Cu4CoSi2S7 in C2 by DFT-HSE06 (remark: not the ground state) -> calculated band gap 1.92 eV
CdHg4Se2Te3 in I-4m2, (100)-oriented surface, 4.5 Å thin film by r2SCAN+D4 -> calculated band gap 1.34 eV